Simulation summary

WCo8 in I4/mmm / MACE-MPA-0 (machine-learned potential) / C44: 153.6 GPa / Voigt-Reuss-Hill Poisson ratio ν_VRH: 0.276 / isotropic aggregate VP: 5.890 km s⁻¹ / polycrystalline shear wave velocity: 3.277 km s⁻¹ / Debye temperature from elastic constants: 485.1 K
trigonal silver aluminium sulfide in P3m1, no. 156 / PET-OMat-S (machine-learned potential) / C44: 15.92 GPa / Voigt-Reuss-Hill Poisson ratio ν_VRH: 0.431 / isotropic aggregate VP: 4.531 km s⁻¹ / polycrystalline shear wave velocity: 1.578 km s⁻¹ / Debye temperature from elastic constants: 201.2 K
tetragonal Al3 Co6 Mo1 Ta2 in P4/mmm, no. 123 / EAM (force field) (remark: doubtful: it relaxed to a cell whose proportions differ from the given one's by over 8%) / C44: 81.83 GPa / Voigt-Reuss-Hill Poisson ratio ν_VRH: 0.348 / isotropic aggregate VP: 4.615 km s⁻¹ / polycrystalline shear wave velocity: 2.229 km s⁻¹ / Debye temperature from elastic constants: 311.0 K
tetragonal La4 O3 in I4/mmm, no. 139 / MACE-MPA-0 (machine-learned potential) / C44: 48.17 GPa / Voigt-Reuss-Hill Poisson ratio ν_VRH: 0.305 / isotropic aggregate VP: 4.838 km s⁻¹ / polycrystalline shear wave velocity: 2.561 km s⁻¹ / Debye temperature from elastic constants: 318.4 K